Computed values

Task: estimate the r2SCAN result for V4MoS4 (space group I4/m).
Answer: net spin moment 0.00 μ_B/atom

Task: estimate the r2SCAN+rVV10 result for Rh3 Sb1 Te5 (space group P2/m, no. 10).
Answer: net spin moment 0.00 μ_B/atom

Q: What does r2SCAN+rVV10 give for Te2S3 (space group I4/mmm)?
A: The net spin moment is 0.00 μ_B/atom.

Task: estimate the r2SCAN+rVV10 result for Mo1 N2 Sn1 (space group P21/m, no. 11).
Answer: net spin moment 0.00 μ_B/atom

Task: estimate the r2SCAN result for Be2 Ga1 Mn1 Ni4 (space group P4/nmm, no. 129) (remark: the magnetic order is undecided).
Answer: net spin moment 0.00 μ_B/atom

Q: What does r2SCAN+rVV10 give for Al2 Cu1 O6 Sb1 (space group I41/amd, no. 141)?
A: The net spin moment is 0.00 μ_B/atom.

Q: What does r2SCAN give for Co1 Mn1 Na1 Rb1 Se3 (space group P-1, no. 2) (remark: the magnetic order is undecided)?
A: The net spin moment is 0.24 μ_B/atom.

Task: estimate the SCAN result for B2 Ba1 C4 (space group C2, no. 5).
Answer: net spin moment 0.00 μ_B/atom

Task: estimate the r2SCAN result for Co1 H6 Li3 (space group C2/m, no. 12).
Answer: net spin moment 0.00 μ_B/atom

Q: What does r2SCAN give for Hf1 O3 Sr2 (space group Immm, no. 71)?
A: The net spin moment is 0.00 μ_B/atom.

Task: estimate the r2SCAN result for O13 Pa2 Sn4 Ti2 (space group P1, no. 1).
Answer: net spin moment 0.00 μ_B/atom

Q: What does r2SCAN give for B2 Co3 (space group Cmc21, no. 36) (remark: the magnetic order is undecided)?
A: The net spin moment is 0.50 μ_B/atom.

Task: estimate the r2SCAN result for RuIrO3 (space group Pm).
Answer: net spin moment 0.01 μ_B/atom

Task: estimate the r2SCAN result for Au1 Fe1 Pd6 (space group P4/mmm, no. 123).
Answer: net spin moment 0.66 μ_B/atom

Task: estimate the r2SCAN result for hafnium mononitride (HfN) (space group R-3m, no. 166).
Answer: net spin moment 0.00 μ_B/atom

Task: estimate the PBE0 result for Hf7ZrO16 (space group P1).
Answer: net spin moment 0.00 μ_B/atom

Task: estimate the r2SCAN result for boron subphosphide (B6P) (space group R-3m, no. 166).
Answer: net spin moment 0.00 μ_B/atom

Task: estimate the r2SCAN result for Al1 Fe1 N4 Sc1 V1 (space group Pc, no. 7).
Answer: net spin moment 0.15 μ_B/atom

Task: estimate the PBEsol result for Ni8Sn (space group I4/mmm).
Answer: net spin moment 0.28 μ_B/atom

Q: What does r2SCAN give for Cu3 La1 O6 (space group R-3, no. 148)?
A: The net spin moment is 0.00 μ_B/atom.

Q: What does r2SCAN give for Co2 Cu1 Ge3 (space group Pmc21, no. 26)?
A: The net spin moment is 0.00 μ_B/atom.

Q: What does r2SCAN give for Ca1 Cu4 O3 (space group I4/mmm, no. 139) (remark: the magnetic order is undecided)?
A: The net spin moment is 0.00 μ_B/atom.

Q: What does r2SCAN+U give for Co1 Ge1 Mn1 Ni3 O8 (space group R3m, no. 160)?
A: The net spin moment is 0.00 μ_B/atom.

Task: estimate the r2SCAN+rVV10 result for Cu6 Te2 Zn9 (space group P-4m2, no. 115).
Answer: net spin moment 0.00 μ_B/atom